Calculated properties

Q: What does r²SCAN give for OsSr2O3 (space group Immm, orthorhombic)?
A: The maximum local moment m_max is 0.64 μ_B, the net magnetization is 0.00 T, the magnitude of the spin polarization at the Fermi level is 0.00 % and the energy of the lowest non-ferromagnetic order relative to the ferromagnetic state is -92 meV per magnetic atom.

Q: What does r²SCAN+U give for Mg2CuO3 (space group Immm, orthorhombic)?
A: The maximum local moment m_max is 0.68 μ_B, the net magnetization is 0.00 T and the energy of the lowest non-ferromagnetic order relative to the ferromagnetic state is -113 meV per magnetic atom.

Task: estimate the r²SCAN+U result for Ni3LiO4 (space group C2/m, monoclinic).
Answer: maximum local moment m_max 1.66 μ_B, net magnetization 0.17 T and energy of the lowest non-ferromagnetic order relative to the ferromagnetic state -48 meV per magnetic atom

Task: estimate the r²SCAN result for SnGa3Ni12 (space group P4/mmm, tetragonal) (remark: the magnetic order is undecided).
Answer: maximum local moment m_max 0.42 μ_B, net magnetization 0.20 T, magnitude of the spin polarization at the Fermi level 62 % and energy of the lowest non-ferromagnetic order relative to the ferromagnetic state 0.0 meV per magnetic atom

Q: What does r²SCAN give for RuRb2O4 (space group Pnma, orthorhombic)?
A: The maximum local moment m_max is 0.79 μ_B, the net magnetization is 0.00 T and the energy of the lowest non-ferromagnetic order relative to the ferromagnetic state is -4 meV per magnetic atom.

Task: estimate the r²SCAN result for NiCo2 (space group Pnma, orthorhombic).
Answer: maximum local moment m_max 2.01 μ_B, net magnetization 1.59 T, magnitude of the spin polarization at the Fermi level 68 % and energy of the lowest non-ferromagnetic order relative to the ferromagnetic state 162 meV per magnetic atom

Q: What does r²SCAN give for Pr2Ca13 (space group P-1, triclinic) (remark: 4f moments left out)?
A: The maximum local moment m_max is 0.74 μ_B, the net magnetization is 0.00 T, the magnitude of the spin polarization at the Fermi level is 0.00 % and the energy of the lowest non-ferromagnetic order relative to the ferromagnetic state is -5 meV per magnetic atom.

Task: estimate the HSE result for W2BaO6 (space group Cmcm, orthorhombic).
Answer: maximum local moment m_max 0.20 μ_B and net magnetization 0.08 T

Task: estimate the r²SCAN+U result for MoFeLaCaO6 (space group Pc, monoclinic).
Answer: maximum local moment m_max 3.94 μ_B, net magnetization 0.29 T and energy of the lowest non-ferromagnetic order relative to the ferromagnetic state -102 meV per magnetic atom

Task: estimate the r²SCAN result for FeLaSi (space group P4/nmm, tetragonal).
Answer: maximum local moment m_max 2.42 μ_B, net magnetization 0.00 T, magnitude of the spin polarization at the Fermi level 0.00 % and energy of the lowest non-ferromagnetic order relative to the ferromagnetic state -154 meV per magnetic atom

Task: estimate the r²SCAN+U result for FeTi2O10P2 (space group P2_1/c, monoclinic) (remark: the magnetic order is undecided).
Answer: maximum local moment m_max 3.49 μ_B, net magnetization 0.27 T and energy of the lowest non-ferromagnetic order relative to the ferromagnetic state 0.0 meV per magnetic atom

Task: estimate the r²SCAN+rVV10 result for Gd3AsS2 (space group P-3m1, trigonal).
Answer: maximum local moment m_max 7.04 μ_B, net magnetization 0.00 T, magnitude of the spin polarization at the Fermi level 0.00 % and energy of the lowest non-ferromagnetic order relative to the ferromagnetic state -30 meV per magnetic atom

Task: estimate the r²SCAN+rVV10 result for PbAg2F8 (space group C2/m, monoclinic).
Answer: maximum local moment m_max 0.55 μ_B, net magnetization 0.00 T and energy of the lowest non-ferromagnetic order relative to the ferromagnetic state -5 meV per magnetic atom

Task: estimate the r²SCAN+U result for KNi3P3O11 (space group P2_1/c, monoclinic) (remark: the magnetic order is undecided).
Answer: maximum local moment m_max 1.75 μ_B, net magnetization 0.00 T and energy of the lowest non-ferromagnetic order relative to the ferromagnetic state -1 meV per magnetic atom

Q: What does r²SCAN give for Al4GaFe7 (space group Cm, monoclinic) (remark: the magnetic order is undecided)?
A: The maximum local moment m_max is 2.80 μ_B, the net magnetization is 0.00 T, the magnitude of the spin polarization at the Fermi level is 0.00 % and the energy of the lowest non-ferromagnetic order relative to the ferromagnetic state is -2 meV per magnetic atom.

Task: estimate the r²SCAN+rVV10 result for ZnSr (space group Pnma, orthorhombic) (remark: the magnetic order is undecided).
Answer: maximum local moment m_max 0.02 μ_B, net magnetization 0.02 T and magnitude of the spin polarization at the Fermi level 4 %

Q: What does r²SCAN give for Al2PdFe2B2 (space group Cmmm, orthorhombic)?
A: The maximum local moment m_max is 1.65 μ_B, the net magnetization is 0.00 T, the magnitude of the spin polarization at the Fermi level is 0.00 % and the energy of the lowest non-ferromagnetic order relative to the ferromagnetic state is -21 meV per magnetic atom.

Task: estimate the r²SCAN+U result for Fe5SiO8 (space group R3m, rhombohedral).
Answer: maximum local moment m_max 3.87 μ_B, net magnetization 0.96 T and energy of the lowest non-ferromagnetic order relative to the ferromagnetic state -129 meV per magnetic atom

Q: What does HSE give for V2BiGdO8 (space group I-4m2, tetragonal) (remark: the magnetic order is undecided)?
A: The maximum local moment m_max is 6.90 μ_B, the net magnetization is 0.49 T and the energy of the lowest non-ferromagnetic order relative to the ferromagnetic state is 0.0 meV per magnetic atom.

Q: What does r²SCAN give for Ga3FeMn2 (space group Cmce, orthorhombic)?
A: The maximum local moment m_max is 3.40 μ_B, the net magnetization is 0.00 T, the magnitude of the spin polarization at the Fermi level is 0.00 % and the energy of the lowest non-ferromagnetic order relative to the ferromagnetic state is -79 meV per magnetic atom.

Q: What does HSE06+D3 give for CuPO3F (space group P-1)?
A: The maximum local moment m_max is 0.80 μ_B, the net magnetization is 0.00 T and the energy of the lowest non-ferromagnetic order relative to the ferromagnetic state is -2 meV per magnetic atom.

Q: What does r²SCAN+rVV10 give for Ni2CoCa4C5 (space group C2/m, monoclinic)?
A: The maximum local moment m_max is 1.44 μ_B, the net magnetization is 0.00 T and the energy of the lowest non-ferromagnetic order relative to the ferromagnetic state is -155 meV per magnetic atom.

Q: What does r²SCAN give for NiHgO2 (space group R-3m, rhombohedral)?
A: The maximum local moment m_max is 1.60 μ_B, the net magnetization is 0.00 T and the energy of the lowest non-ferromagnetic order relative to the ferromagnetic state is -29 meV per magnetic atom.

Q: What does r²SCAN give for SnZrSm (space group I4/mmm, tetragonal) (remark: 4f moments left out)?
A: The maximum local moment m_max is 0.69 μ_B, the net magnetization is 0.24 T, the magnitude of the spin polarization at the Fermi level is 23 % and the energy of the lowest non-ferromagnetic order relative to the ferromagnetic state is 65 meV per magnetic atom.

Task: estimate the r²SCAN result for AlTi4 (space group P2_1/m, monoclinic).
Answer: maximum local moment m_max 0.57 μ_B, net magnetization 0.00 T and magnitude of the spin polarization at the Fermi level 0.00 %

Q: What does HSE give for Nb2LiO5 (space group P1, triclinic)?
A: The maximum local moment m_max is 0.41 μ_B, the net magnetization is 0.00 T and the energy of the lowest non-ferromagnetic order relative to the ferromagnetic state is -9 meV per magnetic atom.

Task: estimate the r²SCAN+U result for SrZnMnP2O8 (space group P-1, triclinic).
Answer: maximum local moment m_max 4.17 μ_B, net magnetization 0.00 T and energy of the lowest non-ferromagnetic order relative to the ferromagnetic state -4 meV per magnetic atom

Task: estimate the r²SCAN+U+rVV10 result for MnBiCsCl6 (space group P312, trigonal) (remark: the magnetic order is undecided).
Answer: maximum local moment m_max 4.50 μ_B, net magnetization 0.19 T and energy of the lowest non-ferromagnetic order relative to the ferromagnetic state 0.0 meV per magnetic atom

Task: estimate the r²SCAN result for Ga2NiCo (space group P4/mmm, tetragonal).
Answer: maximum local moment m_max 0.90 μ_B, net magnetization 0.21 T, magnitude of the spin polarization at the Fermi level 7 % and energy of the lowest non-ferromagnetic order relative to the ferromagnetic state 23 meV per magnetic atom

Q: What does r²SCAN give for BaGdMo2N5 (space group P4/mmm) (remark: the magnetic order is undecided)?
A: The maximum local moment m_max is 6.90 μ_B, the net magnetization is 0.62 T, the magnitude of the spin polarization at the Fermi level is 12 % and the energy of the lowest non-ferromagnetic order relative to the ferromagnetic state is 2 meV per magnetic atom.

Q: What does r²SCAN give for Al12Fe7 (space group P-1, triclinic)?
A: The maximum local moment m_max is 2.40 μ_B, the net magnetization is 0.00 T, the magnitude of the spin polarization at the Fermi level is 0.00 % and the energy of the lowest non-ferromagnetic order relative to the ferromagnetic state is -6 meV per magnetic atom.

Task: estimate the r²SCAN result for K3MnO3 (space group P21/c).
Answer: maximum local moment m_max 2.97 μ_B, net magnetization 0.00 T and energy of the lowest non-ferromagnetic order relative to the ferromagnetic state -43 meV per magnetic atom